DFT results

Calculations on the Y-Co-Ni compound Y2CoNi (P21/m) with r²SCAN + spin-orbit coupling yield an orbital moments (spins along [1 0 0.21], Co) of 0.064 μB, an orbital moments (spins along [1 0 0.21], Ni) of 0.022 μB, an orbital moments (spins along [0.10 0 1], Co) of 0.063 μB and an orbital moments (spins along [0.10 0 1], Ni) of 0.023 μB.